Simulation summary

Compound & System & Method & Remark & Result \\
\hline
a-InGaZnO$_{4}$ (cooling rate 270 K/ps) & Zn atom (bonded to 4 O; 3.84 Å from the defect) at an O vacancy holding two H (charge 0; as two H on metals; the missing O was bonded to 2 In and 2 Ga; nearest metals Ga at 1.8 Å, In at 2.1 Å, Ga at 2.4 Å, In at 2.5 Å and In at 3.6 Å) & HSE06 on r2SCAN geometries & such values missed their lab check; a learned potential made the glass & ⁶⁷Zn C_Q -20.0 MHz \\
amorphous In-Ga-Zn oxide (In:Ga:Zn = 2:3:1) & Zn atom (bonded to 4 O at 1.84 to 2.00 Å), defect-free, quenched sample 2 & r2SCAN with semicore states & such values missed their lab check; a learned potential made the glass & ⁶⁷Zn C_Q -23.8 MHz \\
amorphous oxide of In and Zn in the atomic ratio 1:3 & Zn atom (bonded to 4 O; 2.85 Å from the defect) at interstitial H (charge -1; as H on metal; nearest metals Zn at 1.6 Å, Zn at 1.9 Å, In at 2.7 Å, Zn at 2.9 Å and Zn at 2.9 Å) & LAK on r2SCAN geometries & such values missed their lab check; a learned potential made the glass; usually not the lowest form at this charge; includes a lasting rearrangement of the glass & ⁶⁷Zn C_Q 25.3 MHz \\
amorphous 2:1:2 indium-gallium-zinc oxide & Zn atom (bonded to 4 O; 3.58 Å from the defect) at an O vacancy holding one H (charge +1; as H on metal; the missing O was bonded to 3 In and 1 Zn; nearest metals Zn at 1.8 Å, In at 2.2 Å, In at 2.4 Å, In at 2.6 Å and In at 3.2 Å) & LAK on r2SCAN geometries & such values missed their lab check; a learned potential made the glass & ⁶⁷Zn C_Q -26.8 MHz \\
amorphous In-Ga-Zn oxide (In:Ga:Zn = 1:1:4) & Zn atom (neighbours O at 1.91, 1.93, 2.06, 2.24 and 2.25 Å; nearest metal Ga at 2.87 Å; 2.76 Å from the defect) at interstitial H (charge +1; as a hydroxyl; nearest metals Zn at 2.3 Å, Ga at 2.4 Å, Ga at 2.7 Å, Zn at 2.8 Å and Zn at 3.2 Å) & HSE06 on r2SCAN geometries & such values missed their lab check; a learned potential made the glass; includes a lasting rearrangement of the glass & ⁶⁷Zn C_Q -32.2 MHz; electric-field-gradient (EFG) asymmetry η 0.41 \\
amorphous 1:3:6 indium-gallium-zinc oxide & Zn atom (bonded to 4 O; 3.56 Å from the defect) at an O vacancy holding two H (charge +2; as one H on metal and a hydroxyl; the missing O was bonded to 1 In, 1 Ga and 1 Zn; nearest metals Ga at 2.1 Å, Zn at 2.5 Å, In at 2.7 Å, Zn at 3.3 Å and Ga at 3.5 Å) & HSE06 on r2SCAN geometries & such values missed their lab check; a learned potential made the glass & ⁶⁷Zn C_Q 22.3 MHz \\
amorphous 1:1:2 indium-gallium-zinc oxide & Zn atom (bonded to 4 O; 2.52 Å from the defect) at interstitial H (charge -1; as H on metal; nearest metals Ga at 1.6 Å, Ga at 2.4 Å, In at 2.4 Å, Zn at 2.5 Å and Zn at 3.2 Å) & LAK on r2SCAN geometries & such values missed their lab check; a learned potential made the glass; usually not the lowest form at this charge & ⁶⁷Zn C_Q -17.9 MHz \\
amorphous 1:2:1 indium-gallium-zinc oxide & Zn atom (bonded to 3 O and 1 H; to 4 O without the defect; 1.71 Å from the defect) at an O vacancy holding two H (charge +2; as one H on metal and a hydroxyl; the missing O was bonded to 1 Ga and 3 Zn; nearest metals Zn at 1.8 Å, Zn at 1.9 Å, Zn at 2.1 Å, Ga at 2.4 Å and In at 3.4 Å) & LAK on r2SCAN geometries & such values missed their lab check; a learned potential made the glass & ⁶⁷Zn C_Q 26.9 MHz \\